DFT results

* NbTaHfC3 (#156): PBE enthalpy of formation -0.78 eV atom⁻¹
* Mo3NbS8 (#187): PBE (remark: doubtful: it includes the strain energy of another functional's geometry) enthalpy of formation -0.91 eV atom⁻¹
* Pt2AgCu5 (Cmmm): PBE (remark: doubtful: it includes the strain energy of another functional's geometry) enthalpy of formation -0.06 eV atom⁻¹
* MnAs (#216): LDA enthalpy of formation 0.46 eV atom⁻¹; vs experiment: MnAs (P63/mmc): formation enthalpy -14 kcal/mol (298 K)
* W2MoCrN4 (P3m1): revTPSS (remark: doubtful: it includes the strain energy of another functional's geometry) enthalpy of formation -0.37 eV atom⁻¹
* Hg3Mn (#123): LAK (remark: doubtful: it includes the strain energy of another functional's geometry) enthalpy of formation 0.49 eV atom⁻¹
* InGa3As4 (#156): r²SCAN enthalpy of formation -0.41 eV atom⁻¹
* PbSnAu2Li4 (#160): PBEsol enthalpy of formation -0.47 eV atom⁻¹